crystal & space group & case & functional & result \\
\hline
ordered Sr$_{0.5}$Ca$_{0.5}$HfO$_3$ & Imm2 & - & CAM-B3LYP & computed largest energy gap near the Fermi level 8.935 eV; computed electronic gap between occupied and empty levels 8.935 eV \\
Ge$_3$O$_4$ & Pbam & - & HSE06 hybrid DFT & unit cell dimension a 7.521 Å; lattice parameter b 8.362 Å; c 2.903 Å; calculated density 5.128 g cm⁻³; average distance from each atom to its closest neighbor 1.921 Å; shortest interatomic distance 1.903 Å \\
Al$_2$Ga$_2$NPAs$_2$ & C2 & - & WC & computed E$_{gap}$ 0.40 eV \\
(11$\bar{2}$0)-oriented Ir$_2$CoPt surface & R3m & slab thickness = 4.0 Å & PBEsol+DMFT & max. long-lived d moment (PM state) 1.361 Bohr magnetons; maximum short-time (τ = 0) d-shell moment 1.831 Bohr magnetons; QP mass enhancement 2.095 \\